- La2YAg (I4/mmm): PBEsol V/N 28.8 A^3/atom
- K2ZrTaN6 (Fm-3m): rSCAN (remark: doubtful: it includes the strain energy of another functional's geometry) formation energy 0.19 eV atom⁻¹
- InGa3N2As2 (Cmm2): PET-OMAD-S (machine-learned potential) (remark: without LO-TO splitting) highest Γ-point phonon frequency 472 1/cm
- Rb₂LaBiSe₄ (No. 10), external pressure of 1 GPa: r2SCAN calculated smallest direct gap 2.256 eV